DFT results

[DFT (r2SCAN)] monoclinic Hf3PdO8 (P2, no. 3): modulus of rigidity (G) = 78 GPa, elastic modulus (E) = 205 GPa
[r2SCAN+rVV10] trigonal TiTe2(0001) on top of hexagonal Sr3GaN3(0001) (remark: this method failed a lab check: work of separation): work per unit area to separate the interface into two free surfaces = 0.596 J m-2
[DFT (r2SCAN)] orthorhombic IrRuEr (Imma, no. 74): formation energy from the elements = -0.66 eV per atom
[r2SCAN+rVV10] Fm-3m KF(100) on Pm-3m K3OI(100): work per unit area to separate the interface into two free surfaces = 0.538 J m-2, shortest nearest-neighbor distance across the interface = 2.65 Å, dipole-induced potential shift at the interface = -0.614 eV